ZrTb₂Rb₂S₆ in No. 12 by r²SCAN+rVV10 shifted to the HSE06 gap => refractive index at long wavelengths 2.23, electronic permittivity 4.98, refractive index at 589 nm 2.38, birefringence at long wavelengths 0.166, birefringence at 589 nm 0.227, Abbe number 10
Nb₂Se₉ in No. 2 by r²SCAN+rVV10 => mean Bader basin volume (Nb) 13.0 Å³, mean Bader basin volume (Se) 28.6 Å³